DFT results

formula	symmetry	system	functional	remark	result
silicon	Fd-3m, cubic	Pd_Si at the 90° Shockley partial, Burgers vector 1/6⟨112⟩, line along ⟨110⟩, glide plane (111), core structure: glide set, with the single-period reconstruction, one defect per 15.4 Å of line	dielectric-dependent r2SCAN hybrid on r2SCAN geometries	the same calculation in r2SCAN missed its lab check	defect–dislocation binding energy for q = 0, positive for attraction 1.82 eV
silicon carbide	P63mc, hexagonal	Ni dopant on the Si sublattice at the C core of the 90° Shockley partial on the basal plane, 4H polytype, Burgers vector 1/3⟨1-100⟩, line along ⟨11-20⟩, glide plane (0001), core structure: glide set, with the single-period reconstruction, one defect per 12.3 Å of line	DFT (r2SCAN)	this method missed its lab check in Si	defect–dislocation binding energy at midgap EF, q = 0 at the core and q = -1 in the bulk, positive for attraction 0.86 eV; defect–dislocation binding energy for q = +1, positive for attraction 1.54 eV; defect–dislocation binding energy for q = 0, positive for attraction 1.40 eV; defect–dislocation binding energy for q = -1, positive for attraction 0.67 eV; defect–dislocation binding energy for q = -2, positive for attraction 0.76 eV